Simulation summary

r²SCAN gives a Zn atom (neighbours O at 1.94, 1.94 and 2.03 Å; H at 1.62 Å; nearest metal Ga at 2.84 Å; 1.62 Å from the defect) at an O vacancy holding one H (charge -1; as H on metal; the missing O was bonded to 3 In; nearest metals In at 1.7 Å, In at 1.7 Å, In at 2.2 Å, Zn at 3.1 Å and Zn at 3.3 Å) in underdense amorphous InGaZnO4 of density 4.75 g/cm³ (remark: such values missed their lab check; a learned potential made the glass; it may ionize in a larger cell; metals trap two of the electrons, and in HSE06 such forms are almost never as stable as charge +1) a quadrupole coupling C_Q of ⁶⁷Zn of 18.3 MHz and a field-gradient asymmetry η of 0.37.

r2SCAN with HSE06 band edges gives the point defect K_i in ordered Hf0.5Zr0.5O2 in P-1 (alloy with an ordered atomic arrangement) (remark: a lower state may be missing) a zero phonon line (hole capture at charge 0) of 4.68 eV, a relaxation energy (hole capture at charge 0) of 0.61 eV and an emission width at 300 K (hole capture at charge 0) of 0.51 eV.

HSE06 on r2SCAN geometries gives Ir_i in amorphous La2Si2O7 (charge q = 0, average of all cells) (remark: not checked against measurements; a learned potential made the glass) a barrier to migrate 10 Å from its lowest site of 2.42 eV.

PBEsol on HSE06 geometries predicts that the Vac_In-Si_In associate in zinc-blende indium phosphide in F-43m (charge -1, spin 1/2, about C1 symmetry, nucleus: Si with 4 P at 2.24 to 2.33 Å, part of the defect, 4.98 Å from the atom with the most spin) has a net spin on the atom (in its Voronoi cell) of 0.000 electrons.

transition-state theory on RPBE with r2SCAN+rVV10's prefactor gives a single Os adatom on Ir(100) (remark: the same calculation in r2SCAN+rVV10 missed its lab check on barriers; the prefactor is assumed, and may be tenfold off) a rate per path of exchange with a surface atom (25 °C) of 9500 s⁻¹, a rate per path of exchange with a surface atom (100 °C) of 450000 s⁻¹, a rate per path of exchange with a surface atom (250 °C) of 3.7e+07 s⁻¹ and a rate per path of exchange with a surface atom (400 °C) of 4.2e+08 s⁻¹.

PBEsol on HSE06 geometries gives Hf on Ga's site in zinc-blende GaP in F-43m (charge -1, spin 1, about C3v symmetry, nucleus: P with 3 Ga at 2.34 Å and 1 Hf at 2.49 Å, 2.49 Å from the atom with the most spin) a net spin on the atom (in its Voronoi cell) of 0.051 electrons.

B3LYP-D4/C-PCM predicts that the first intermediate in the aqueous cleavage of the Si-O bond of Si(OH)3-OSO2OH (a cluster model of SiO2 in sulfuric acid) by H3PO4 with H3O⁺ (3 further explicit waters, etchant at 1 mol/L, its parts already together, associative path; at this point: adduct) has a Si-O distance (bond to the leaving group) of 1.683 Å.

r2SCAN+rVV10 gives Hf0.75Zr0.25O2:Mg (Pca2₁, 6.25% cation-site substitution, 3.12% of O sites vacant for charge balance) (zero stress, single Hf23Zr7Mg2O62 SQS, homogeneous polarization switching via Pbcm, O ions crossing the cation planes) (remark: this method missed its lab check; real films switch at far lower fields) an intrinsic coercive field from the path's steepest slope (forward) of 21.4 MV/cm and an intrinsic coercive field from the path's steepest slope (backward) of 15.7 MV/cm.

r2SCAN on HSE06 geometries gives the H_i-Na_Mg associate in B1 magnesium oxide (charge -1, spin 1/2, about C3v symmetry, nucleus: Mg with 6 O at 2.05 to 2.14 Å, 3.45 Å from the atom with the most spin, mean of 6 alike) (remark: this charge is never the stable one; the isotropic part lacks core polarization) an isotropic ²⁵Mg hyperfine coupling a of -0.36 MHz and an axial ²⁵Mg hyperfine coupling b (A∥ = a + 2b) of -0.13 MHz.

rev-vdW-DF2 gives AlH2(N(CH3)2) adsorbed on Al/Cu-terminated η2-CuAl(001) (axes b < c < a) a longest Al-H bond length within the adsorbate of 1.76 Å.

RPBE on rescaled r2SCAN geometries predicts that a free-standing 1.13 nm thick (11-20) film of MoP in P-6m2 (7 atomic layers, with 5.6 O atoms/nm² adsorbed in an ordered layer on the top face, 300 K, current along [1-100]) (remark: not checked against measurements; functionals differ widely on its moments) has a ballistic conductance per width (Fermi level shifted by -0.2 eV) of 4.53 G₀/nm, a ballistic conductance per width (Fermi level shifted by -0.1 eV) of 4.12 G₀/nm, a ballistic conductance per width (Fermi level shifted by +0.1 eV) of 3.62 G₀/nm and a ballistic conductance per width (Fermi level shifted by +0.2 eV) of 3.54 G₀/nm.

harmonic transition-state theory on r2SCAN+rVV10//rev-vdW-DF2 gives the reaction Al(hfac)Cl2* → AlCl2* + hfac* on Al/Cu-terminated θ-CuAl2(101) (hfac: hexafluoroacetylacetonate) (remark: the same calculation in rev-vdW-DF2 missed its lab check on barriers; the surface itself rearranges; DFT didn't follow the whole path) a log10 of the forward rate constant in s⁻¹ (200 °C) of 2.8, a log10 of the forward rate constant in s⁻¹ (300 °C) of 4.6, a log10 of the forward rate constant in s⁻¹ (400 °C) of 5.9 and a log10 of the backward rate constant in s⁻¹ (300 °C, per site at unit coverages) of 6.5.

r2SCAN+rVV10 predicts that an individual V atom on an uncovered TiN(100) substrate (remark: the program warned about an electronic state) has a distance to the nearest N atom (at the easiest hop's saddle) of 2.18 Å, a height above the clean surface's outermost atom (at the easiest hop's saddle) of 1.76 Å, a Bader charge (at the easiest hop's saddle) of 0.47 e and a magnitude of its Hirshfeld spin moment (at the easiest hop's saddle) of 3.49 μB.

r²SCAN predicts that an O atom (bonded to 3 In; 3.01 Å from the defect) at interstitial H (charge +1; as a hydroxyl; nearest metals Zn at 2.4 Å, Ga at 2.4 Å, In at 2.6 Å, In at 2.6 Å and In at 2.7 Å) in amorphous indium gallium zinc oxide with an atomic ratio of In:Ga:Zn = 1:2:1 (remark: not checked against measurements; a learned potential made the glass; without the cell's charged background, about 0.2 eV higher per unit of positive charge; with the core hole its sign may differ) has an initial-state O 1s binding-energy shift (relative to its element's mean in the defect-free film) of -0.28 eV and an initial-state O 1s binding-energy shift (relative to the same atom without the defect) of 0.30 eV.

PBE0-D3(BJ) on r2SCAN+rVV10 geometries predicts that the reaction Si-O + NH3 → Si-NH2 + H-O of one molecule with one Si-O bond in amorphous ZrSiO4 (at one 1.67 Å bond picked for a low transition state, with the attacked Si bonded to 4 O, and the leaving O to 1 Si and 2 Zr at angles of 98° and 105° to the bond) (remark: barely checked against measurements; a learned potential made the glass; other bonds change too; probably about 0.2 eV too low, to judge by coupled cluster on molecules; the search is unsure in glasses with a metal; a higher saddle may lie on the way) has a transition-state energy (relative to the free gas and the empty glass) of 0.01 eV.

ωB97M-V/C-PCM//B3LYP-D4 gives the NH3-assisted oxidation by H2O2 in water of the Ge-Si bond in a GeH2(OH)-SiH3 cluster representing SiGe (3 additional explicit water molecules, 1 M preassociated etchant, stepwise oxidation) (remark: this method missed its lab check; the change with temperature is unreliable; ωB97M-V's barriers for Ge and SiGe are far above those from measured etch rates) a log10 of the Eyring rate per bond in s⁻¹ (80 °C, 1 mol/L of preassociated etchant) of 1.8.